molybdenum ditelluride, free-standing 2D crystal by PW91 -> ionization energy 4.95 eV
antimony trisulfide, free-standing 2D crystal by DFT (LDA) -> theoretical band gap 1.06 eV